| Compound | Space group | System | Theory | Result |
|---|---|---|---|---|
| BaIn2Ga2 | I4/mmm | at 6 GPa | LDA | electronic density of states near the Fermi level (within about 0.2 eV) 0.203 states/eV per atom |
| NaCaLaBr6 | P3 | -2.25% biaxial strain in the (11-20) plane, other dimensions held | r²SCAN | average nearest-neighbor distance 3.001 Å; shortest Ca–X distance (X in the first shell) 3.053 Å; longest Ca–X distance (X = first-shell neighbor) 3.201 Å |
| KLaPbSeTe₂ | Cmcm | - | PBEsol | cell volume per atom 36.0 Å³ per atom |
| Sn₂Cu₂PdAg₃ | Amm2 | - | TM | electronic density of states near the Fermi level (within about 0.2 eV) 0.335 states/eV per atom |